[PBE] AlAs2GaIn2Sb2 in Pmm2, #25, point defect V_{In}^0, 32-atom supercell, elemental reference states (remark: doubtful: it includes the strain energy of another functional's geometry): formation energy E_f = 1.57 eV
[r2SCAN] CuMnSb in I-4m2, #119, point defect Cu_{Sb}^0, 24-atom supercell, elemental reference states (remark: doubtful: it includes the strain energy of another functional's geometry): formation energy E_f = 1.35 eV
[r2SCAN] NbWS4, neutral S vacancy (next to 2 Nb and 1 W) in a sheet, 36-atom cell, from the pure elements (remark: doubtful: it includes the strain energy of another functional's geometry): formation energy E_f = 2.70 eV
[PBEsol] A15 SnZr3, point defect V_{Sn}^0, Zr-rich environment, 32 atoms per supercell: formation energy E_f = 2.68 eV